Simulation summary

When GeSeTe (Immm) (at 4.5 GPa) is calculated with HSE06+D3(BJ), the mean atomic volume is 25.8 Å^3/atom.
We ran r²SCAN on CaBiO2Br (C2/m) and found that its mean atomic volume is 19.4 Å^3/atom.
When CoPt2Cu2 (P-3m1) (-2.4% uniaxial strain along [0001]) is calculated with EAM (force field), the mean atomic volume is 12.4 Å^3/atom.
We ran PET-OMat-S (machine-learned potential) on Hf2PtNiSi4 (Pm) and found that its mean atomic volume is 15.0 Å^3/atom.
We ran HSE06 on LaRu12B6 (R-3m) and found that its mean atomic volume is 12.3 Å^3/atom.
When Ta2VFe3 (R-3m) (spins 120° order) is calculated with LDA (remark: doubtful), the mean atomic volume is 12.5 Å^3/atom.
We ran rev-vdW-DF2 on Mg2Al2Te5 (P-3m1) and found that its mean atomic volume is 30.1 Å^3/atom.
We ran PBEsol on B7N3P3As (Imm2) (+2.4% uniaxial strain along [001]) and found that its mean atomic volume is 9.3 Å^3/atom.
We ran rev-vdW-DF2 on Na2PdBr6 (R-3) and found that its mean atomic volume is 27.5 Å^3/atom.
We ran PET-OMAD-S (machine-learned potential) on Mg2Sn5S5Se2 (R3m) and found that its mean atomic volume is 22.6 Å^3/atom.
We ran HSE06 on NiCo2CuSn4 (C2/m) and found that its mean atomic volume is 17.1 Å^3/atom.
When BaGaSiF (P4/nmm) is calculated with PBEsol, the mean atomic volume is 21.0 Å^3/atom.
When CaZn2O3 (Immm) (at 20 GPa) is calculated with r²SCAN, the mean atomic volume is 10.2 Å^3/atom.
We ran PBEsol on Ti2Te (Cmcm) and found that its mean atomic volume is 17.7 Å^3/atom.
We ran optB86b-vdW on Nb3Mo3SnGe (R3) and found that its mean atomic volume is 16.8 Å^3/atom.
We ran PBEsol on CaCrNiAs2 (I-4m2) (spins 120° spiral) and found that its mean atomic volume is 16.9 Å^3/atom.